formula  system  theory  remark  contribution of the assigned motion to the band [%]
bare Si(001) slab with the (2×1) reconstruction  band of the scissor of GeH2 bonded to two Ge (mixed with the scissor of GeH2 bonded to Ge; one mode per cell) at the reacting site after the step Ge2H6(g) → Ge2H5* + H* (at the two atoms of one dimer (bare Ge and bare Ge)), 2.4 nm² cell  r2SCAN+rVV10  the product may have lower forms  76
hydroxylated (101) face of α-cristobalite SiO2 with 4.9 OH nm⁻² present as single silanols  band of the rock of CH3 bonded to C (mixed with the C-C stretch of CH3 bonded to C; 2 modes per cell) at the reacting site after the step O-SiMe3* + SiH2(NEt2)2 → O-SiH2(NEt2)* + SiMe3(NEt2) (earlier: SiMe3(NMe2) binds at O-H and loses NMe2 as HNMe2), 1.6 nm² cell  r2SCAN+rVV10  the product may have lower forms  46
InGaZnO4 (amorphous, surface OH: 6.9 nm⁻²)  band of the symmetric In-O stretch of OH bonded to In and Zr (mixed with the Zr-O stretch of OH bonded to In and Zr; antisymmetric Zn-O stretch of O bonded to two Zn and Zr; one mode per cell) at the reacting site after the step O-ZrCl3* + H2O → O-ZrCl2(OH)* + HCl (earlier: ZrCl4 binds at O-H and loses Cl as HCl), 1.2 nm² cell  r2SCAN+rVV10  one small patch, and a learned potential made the glass; other bonds also changed, which the equation doesn't show; the product may have lower forms; less sure, as it couples to atoms that were held  51
hydroxylated α-Al2O3(0001) (15.3 bridging OH/nm²)  band of the Mo-Cl stretch of Cl bonded to Mo (mixed with the skeletal bend at Mo bonded to three Cl and two O; the higher in wavenumber of 2 such; 2 modes per cell) at the reacting site after the step O-MoCl4* + H2O → O-MoCl3(OH)* + HCl (earlier: MoCl5 binds at O-H and loses Cl as HCl), 1.4 nm² cell  r2SCAN+rVV10  the product may have lower forms; less sure, as it couples to atoms that were held  61
(0001) face of beta-Si3N4 carrying 6.0 NH2 sites and 6.0 NH sites per nm²  band of the wag of NH2 bonded to Hf (mixed with the torsion of NH2 bonded to Hf; one mode per cell) at the reacting site after the step N-HfCl2(NH2)* + NH3 → N-HfCl(NH2)2* + HCl (earlier: HfCl4 binds at N-H and loses Cl as HCl, then NH3 replaces the grafted group's Cl with NH2, releasing HCl), 1.5 nm² cell  r2SCAN+rVV10  the product may have lower forms; less sure, as it couples to atoms that were held  41
Rh(111) (clean)  band of the skeletal bend at B bonded to two F and two Rh (mixed with the antisymmetric Rh-B stretch of B bonded to two F and two Rh; the lower in wavenumber of 2 such; one mode per cell) at the reacting site before the step F* + BF2* → BF3 (earlier: BF3 dissociates at its bond to F), 1.0 nm² cell  r2SCAN+rVV10  -  64
Ru(0001) (clean)  band of the wag of CH2 bonded to C and three Ru (one mode per cell) at the reacting site before the step ZnEt* → Zn* + Et* (earlier: ZnEt2 dissociates at its bond to Et), 1.0 nm² cell  r2SCAN+rVV10  -  71
hydroxylated (001)-oriented monoclinic ZrO2 surface with 7.5 × 10¹⁴ bridging OH/cm²  band of the rock of CH3 bonded to Si (mixed with the antisymmetric Si-C stretch of CH3 bonded to Si; bend of OH bonded to two Zr; the 3rd highest in wavenumber of 3 such; 2 modes per cell) at the reacting site after the step O-H* + SiMe3(NMe2) → O-SiMe3* + HNMe2, 1.1 nm² cell  r2SCAN+rVV10  the product may have lower forms  47